Computed values

r²SCAN run on H at the Cu Σ11 (113) symmetric tilt GB with [1-10] tilt axis (fcc), 1 solute atom per 0.85 nm² (remark: not checked against measurements) finished: segregation energy of the interstitial solute to the free surface, referenced to an interstitial site in bulk Cu, most favourable site on either fracture surface (negative favours segregation) = -0.78 eV